chalcostibite CuSbS2 in No. 62; DFT (PBE) (remark: doubtful); mean electron effective mass 0.61 m_e
SD-Li2PNO2, under biaxial strain of +3% in the (010) plane; DFT (PBEsol); mean electron effective mass 0.58 m_e